First-principles data

B19 RhMo(001) slab, thickness t = 19.1 Å; HISS; calculated band gap 0.00 eV; vs experiment: bulk RhMo (phase not stated): band gap 0 eV (a metal, no gap)
InScS2 in P63/mmc, #194; HSEsol; calculated band gap 0.87 eV
Mg4La2AuAg in Amm2; PBEsol; calculated band gap 0.00 eV
InAg8 in I4/mmm, #139; r²SCAN+D3(BJ)-ATM; calculated band gap 0.00 eV
chromium disilicide in Fddd, #70; HSE12s; calculated band gap 0.60 eV; vs experiment: CrSi2 (C40, P6222): band gap 0.35 eV (thermal gap, resistivity and Hall effect)
Al3PAs2 in Cmc21, (010) surface, 10.3 Å film; TPSS; calculated band gap 1.73 eV
ZnCuRbS2 in Cmme, #67; HSE06; calculated band gap 3.32 eV
La4PSbAs2 in Cmmm; HSE06; calculated band gap 0.00 eV
Co2TiSi, slab model of the (110) surface, ~8 Å thick, outermost Co replaced by Ni; SOGGA; calculated band gap 0.00 eV
CaY2As2 in P4/mbm, (100) surface, 3.9 Å film; sX-LDA; calculated band gap 0.00 eV
In3P2As in C2, (100) surface, 18.9 Å film; HSEsol; calculated band gap 1.42 eV
TaW4Ir5 in P4/mmm, (110) surface, 7.8 Å film; r²SCAN+rVV10; calculated band gap 0.00 eV
Nb2Ba2O7(110) slab in C2/m, #12, thickness t = 18.6 Å; r²SCAN+rVV10; calculated band gap 4.55 eV
Al6Ga2Co in P-62m, #189; r²SCAN+rVV10; calculated band gap 0.00 eV
LaCa4Sr2(11-20) slab in P3m1, #156, thickness t = 5.8 Å; HSE06; calculated band gap 0.00 eV
hafnon (hafnium silicate); LDA; calculated band gap 5.36 eV; vs experiment: HfSiO4 (amorphous): band gap 6.0 eV